Simulation summary

Within hybrid DFT (HSE06), a neutral nitrogen vacancy (next to 4 Al) in Al3GaN2As2 [Pm] (cell size N_atoms = 32) is found to have a density of electronic states g(E) within roughly 0.4 eV on either side of the Fermi level of 0.091 states/eV per atom.